{"formula": "PbV2O5 (lead vanadium oxide)", "sg": "Pmmn, #59", "xc": "r2SCAN+rVV10", "density [g/cm³]": 6.29, "energy above competing phases [meV/atom]": 12, "cohesive energy [eV/atom]": 5.78}
{"formula": "PuIn3 intermetallic", "sg": "Pm-3m, #221", "xc": "DFT-r2SCAN", "formation energy [eV per atom]": -0.4}